Computed values

Zr₂SnWS₆Se₂ (space group Cm) | DFT-LDA (remark: doubtful: it includes the strain energy of another functional's geometry) | energy of mixing ΔE_mix (reference states: ZrSnS₃Se and ZrWS₃Se, both in space group Pm) 9.897 meV per atom